Formula  Space group  Method  Result
BCoFe  #69  r²SCAN  EFG V_zz (B) 0.78 ×10²¹ V/m²; asymmetry parameter of the electric field gradient at B 0.24; magnitude of C_Q(B) 0.765 MHz; maximum boron nuclear quadrupole resonance (NQR) frequency 0.386 MHz
Al₄Mn₃Pd  #47  r²SCAN  average partial charge on manganese by Bader partitioning -0.50 e; average partial charge on palladium by Bader partitioning -2.08 e; average partial charge on aluminum by Bader partitioning 0.90 e
Sr2PdSi  R3m  r²SCAN+rVV10  EFG V_zz (Pd) 11.4 ×10²¹ V/m²; asymmetry parameter of the electric field gradient at Pd 0.00; magnitude of C_Q(Pd) 182 MHz; maximum palladium nuclear quadrupole resonance (NQR) frequency 54.6 MHz; EFG V_zz (Si) 0.81 ×10²¹ V/m²; asymmetry parameter of the electric field gradient at Si 0.00
As₄Ca₂ScZr  #10  r²SCAN  free-carrier plasma energy without interband screening 3.00 eV; lowest of the three principal unscreened plasma energies 2.31 eV; lowest plasmon excitation energy 16.35 eV; opaque-surface solar absorptance α_sol 60 %; VLT (10 nm film) 42 %; width of the hyperbolic region 0.00 eV